Calculated properties

1. amorphous SiO2 with 2.1 OSiMe3 and 2.1 OH per nm², etch step (*O)3Si(OH) + HF(g) + HF(g) → (*O)2SiF(OH) + *OH + HF(g) (HF breaking the Si-O back bond, with a second HF as the proton's relay), at the Si that starts bonded to O at 1.60, O at 1.61, O at 1.62 and O at 1.65 Å, whose 1.60 Å bond breaks, 1.45 nm² cell: HSE06-D3(BJ)//r2SCAN+rVV10 with a ωB97M-V cluster correction (remark: r2SCAN+rVV10 missed its lab check on barriers; a higher saddle may lie on the way; one patch of a glass that a learned potential made; one site of one small amorphous model) activation energy from the adsorbed state 1.52 eV, relative TS energy (separated reactants = 0) 0.54 eV, reverse barrier from the adsorbed products 0.44 eV
2. HfO2(-111) (monoclinic phase), bare surface modified by O → S exchange at 3.1 nm⁻², recoil ejection of HfS from the surface, kick along the outward surface normal applied to HfS as a unit, bridging ligands included, 4 Hf-O, 1 Hf-S and 1 S-Hf surface bonds, Hf 1.48 Å beneath the topmost atom, 1.31 nm² supercell, T = 0 K: r2SCAN molecular dynamics (remark: not checked against measurements; may be off, as the trajectory didn't conserve energy well; the threshold for a recoil of one of its atoms alone could be quite different) threshold recoil energy at which the Hf leaves as HfS2 16.8 eV